HSE06//r2SCAN+rVV10 predicts that a rearranged form of amorphous Si3N4 with F and NH, after replacing 1.7 N per nm² by 3 F each (1.16 nm² cell) (remark: a rebuilt layer, which a real surface needn't reach; one patch of a glass that a learned potential made) has a vacuum level offset between the modified and unmodified surfaces (modified minus unmodified), referenced to the bulk-like region of the slab of 0.03 eV.